Simulation summary

When the (10-12) surface of TaMo5HTe6I2 (P31) is calculated with DFT (r2SCAN), the E_surf is 0.33 J/m^2.
When AgCuGaBS4 (021) (P222_1) is calculated with r²SCAN+rVV10, the E_surf is 0.59 J/m^2.
When Na2Th3Ge3 (0001) (P6_3/mcm) is calculated with r²SCAN+rVV10, the E_surf is 0.96 J/m^2.
We ran DFT (r2SCAN) on Ir2ZnGe2 (113) (P-4c2) (remark: perhaps lowered by a distortion) and found that its E_surf is 1.62 J/m^2.
When Cs2BaCaH6 (311) (Fm-3m) is calculated with DFT (r2SCAN), the E_surf is 0.43 J/m^2.
We ran RPBE on NiCu3 (110) (Cmmm) (spin polarization neglected) and found that its E_surf is 1.33 J/m^2.
When DyIn3O6 (011) (I2_12_12_1) is calculated with DFT (r2SCAN), the E_surf is 1.29 J/m^2.
We ran DFT (r2SCAN) on Ta4FeSi (101) (P4/mcc) and found that its E_surf is 2.78 J/m^2.
When B6AsP5 (010) (C222) is calculated with DFT (r2SCAN) (remark: may be polar), the E_surf is 2.36 J/m^2.
We ran DFT (r2SCAN) on Y2Ni4Ga3 (021) (Cmce) (spin polarization neglected) and found that its E_surf is 1.42 J/m^2.
When pyrite-type NiAs2 (210) (Pa-3) (spin polarization neglected) is calculated with DFT (LDA), the E_surf is 1.26 J/m^2.
When Li2In4GaAlSb4Te4 (001) (P-42m) is calculated with r²SCAN+rVV10 (remark: may be polar), the E_surf is 0.66 J/m^2.
When TaNb (212) (P4/nmm) is calculated with DFT (r2SCAN), the E_surf is 2.71 J/m^2.
When CuInHfS3 (010) (Cmcm) (alt. termination) is calculated with r²SCAN+rVV10, the E_surf is 0.33 J/m^2.
We ran DFT (r2SCAN) on Be2Si2SbAs3 (10-1) (C2) and found that its E_surf is 0.97 J/m^2.
When Al3RhO6 (110) (Pc) is calculated with DFT (r2SCAN), the E_surf is 1.82 J/m^2.
When AgZn2BSe4 (001) (I-42m) is calculated with DFT (r2SCAN), the E_surf is 0.52 J/m^2.
When Sc4ZrN5 (001) (I4/m) is calculated with DFT (r2SCAN), the E_surf is 1.44 J/m^2.
We ran DFT (LDA) on the (411) surface of Zr4MoGe3 (I4/mcm) and found that its E_surf is 2.12 J/m^2.
When Ac2GaN3 (111) (C2/c) is calculated with DFT (r2SCAN), the E_surf is 1.09 J/m^2.
We ran DFT (r2SCAN) on the (001) surface of Au2NiAl (P4mm) (no spin) and found that its E_surf is 1.05 J/m^2.
When Rb4Fe16GeTe19 (20-1) (C2) is calculated with DFT (r2SCAN), the E_surf is 0.35 J/m^2.
We ran DFT (r2SCAN) on the (301) surface of Mg3Ni2 (P4/mbm) (no spin) and found that its E_surf is 1.15 J/m^2.
When KRu4Ga2As2 (001) (I4/mmm) is calculated with r²SCAN+rVV10, the E_surf is 0.55 J/m^2.
When MgSi4C4O (0001) (P-3m1) is calculated with r²SCAN+rVV10 (remark: may be polar), the E_surf is 3.50 J/m^2.
We ran r²SCAN+rVV10 on the (0001) surface of AlSiAs4Te3 (P-3) and found that its E_surf is 0.12 J/m^2.
We ran DFT (r2SCAN) on Ta2O5 (11-2) (C2/m) and found that its E_surf is 0.58 J/m^2.
In the lab, SiO2 (phase not stated) shows a mean surface energy of 0.287 J/m² (surface free energy in vacuo). When SiO2 (101) (I-42d) is calculated with DFT (r2SCAN) (remark: may be polar), the E_surf is 2.53 J/m^2.
We ran DFT (r2SCAN) on Sc6MoO12 (0001) (R-3) and found that its E_surf is 0.83 J/m^2.
When the (10-13) surface of In3W2Se7 (P-6) is calculated with r²SCAN+rVV10 (remark: perhaps lowered by a distortion), the E_surf is 0.73 J/m^2.
We ran DFT (r2SCAN) on SrMo4Re2Se8 (011) (P-1) and found that its E_surf is 0.46 J/m^2.
We ran DFT (r2SCAN) on RuGe (110) (Pm-3m) and found that its E_surf is 1.32 J/m^2.